First-principles data

formula & space group & system & theory & result \\
\hline
Pt5Au & P4/mmm & biaxial ε∥ = -2.4%, (001) plane & r2SCAN meta-GGA & density of states within about 0.2 eV of the Fermi level 1.314 states/eV per atom; mean in-plane stress, positive in tension -6.083 GPa \\
HfTiSi2O8 & C222 & uniaxially strained by -2.25% along [010], zero transverse strain & r2SCAN meta-GGA & mean distance to the nearest neighbour 1.797 Å; shortest distance from Hf to its first shell of neighbours 1.984 Å; longest distance from Hf to its first shell of neighbours 2.097 Å \\
Pt4AlGa3Ge4 & P-43m & uniaxially strained by +1% along [001] & r2SCAN meta-GGA & calculated band gap 0.00 eV \\
Ta7NbPt4 & I4mm & - & r2SCAN meta-GGA & density 17.27 g/cm³; mean distance to the nearest neighbour 2.735 Å; lattice constant a 4.747 Å; lattice constant c 18.27 Å; mean distance from Nb to its 14 nearest neighbours 3.041 Å; mean distance from Ta to its 14 nearest neighbours 3.020 Å \\
Sc9NiPd2 & Immm & - & r2SCAN+rVV10 & density of states within about 0.4 eV of the Fermi level 0.959 states/eV per atom; energy of mixing from Sc3Ni and Sc3Pd in the Immm structure 4.445 meV/atom \\
HgSc4As4Se & R3m & - & GGA-PBEsol & calculated band gap 1.32 eV \\
Y2PdAg & Fm-3m & - & GGA-PBEsol & density of states within about 0.2 eV of the Fermi level 0.720 states/eV per atom; mean Fermi velocity 5.108 10⁵ m/s; shear modulus (Hill average) 29.91 GPa; Young's modulus (Hill average) 80.55 GPa; elastic constant C11 122.2 GPa; elastic constant C12 70.13 GPa \\
WAlSeS3 & Amm2 & - & r2SCAN meta-GGA & mean distance from Se to its 3 nearest neighbours 2.488 Å \\
Li2Ga2Se3Te & C2 & - & PET-MAD-S 1.6+D3(BJ) (machine-learned potential) & formation energy -0.98 eV per atom \\
CsBeSb & P-6m2 & - & PET-OMAD-S (machine-learned potential) & shear modulus (Hill average) 21.84 GPa; Young's modulus (Hill average) 52.68 GPa; elastic constant C11 79.96 GPa; elastic constant C12 17.84 GPa; elastic constant C13 8.24 GPa; elastic constant C33 49.86 GPa \\
Nb4Mo & I4/m & - & HSE06 hybrid DFT & bulk modulus 196 GPa \\
MoCu2Ag & P4/mmm & - & MS-B86bl & calculated band gap 0.00 eV \\